Q: What does PW91 give for Ti (R-3m) (remark: doubtful: it includes the strain energy of another functional's geometry)?
A: The E − E(P6/mmm) is 32.07 meV atom⁻¹.

Task: estimate the DFT-PBEsol result for WS3 (P4/nmm) (remark: doubtful: it includes the strain energy of another functional's geometry).
Answer: E − E(P6/mmm) 12.94 meV atom⁻¹